Computed values

formula  method  remark  E$_{segr}$ vs the solute in its ground-state site in bulk Ru (<0 = bound) [eV]
W grain-boundary diffusion in the (11-22)[1-100] symmetric tilt GB of HCP Ru  DFT (PBEsol)  the same calculation in r2SCAN missed its lab check  -0.18